DFT results

r²SCAN+rVV10 predicts that a freestanding (101)-oriented Hf0.5Zr0.5O2 thin film 3 cation layers thick, cut from the ferroelectric orthorhombic Pca2_1 phase (polar c axis, alternating Hf/Zr layers, bare surfaces named for the polarization before relaxation) (remark: this method missed its lab check; the film left that phase as it relaxed, and what it became depends on the search) has a deviation of the cation interplanar spacing d_1,2 from its bulk value (planes indexed from the surface with positive polarization charge) of -9.2 % and a deviation of the cation interplanar spacing d_2,3 from its bulk value (planes indexed from the surface with positive polarization charge) of -8.4 %.
r²SCAN+rVV10 predicts that a free-standing ZrO2 slab (parent phase: non-polar orthorhombic Pbcn, orientation: (111), cation layers: 5) (indices referred to a 5.0 × 5.6 × 5.2 Å cell, in-plane lattice parameters optimized, as-cut areas used, clean surfaces) (remark: this method missed its lab check; the Pbcn crystal isn't quite a minimum; the film left that phase as it relaxed, and what it became depends on the search) has a Δd_1,2/d_bulk (cation layers counted from the surface, average of both surfaces) of 15.6 % and a Δd_2,3/d_bulk (cation layers counted from the surface, average of both surfaces) of 15.9 %.
r²SCAN+rVV10 predicts that an m-HfO2 (-101) slab in vacuum (P21/c, 8 cation layers) (NH3 coverage of 3 per 35 Å² on each side) (remark: not checked against measurements; some molecules are loosely bound and turn easily; sensitive to the arrangement of H) has a relative change in interlayer spacing from the bulk value for cation layers 1 and 2 (layer 1 at the face with the higher vacuum level) of -3.7 %, a relative change in interlayer spacing from the bulk value for cation layers 2 and 3 (layer 1 at the face with the higher vacuum level) of 1.0 %, a relative change in interlayer spacing from the bulk value for cation layers 3 and 4 (layer 1 at the face with the higher vacuum level) of 0.7 %, a relative change in interlayer spacing from the bulk value for cation layers 4 and 5 (layer 1 at the face with the higher vacuum level) of 0.1 %, a relative change in interlayer spacing from the bulk value for cation layers 5 and 6 (layer 1 at the face with the higher vacuum level) of 0.5 % and a relative change in interlayer spacing from the bulk value for cation layers 6 and 7 (layer 1 at the face with the higher vacuum level) of 1.3 %.